Calculated properties

| crystal | space group | theory | remark | result |
|---|---|---|---|---|
| Ti-Nb-Ir-Cu compound Ti2Nb2IrCu | P4/mmm | PET-MAD-S 1.6 (machine-learned potential) | doubtful: the cell is unstable against strain in DFT | elastic constant C44 90.10 GPa; Poisson's ratio (Hill average) 0.356 |
| Cs-Na-Bi compound Cs2NaBi | P6_3/mmc | DFT-LDA | - | elastic constant C44 8.92 GPa; Poisson's ratio (Hill average) 0.268; longitudinal speed of sound in a polycrystal 2.392 km/s; transverse speed of sound in a polycrystal 1.347 km/s; elastic Debye temperature 128.1 K |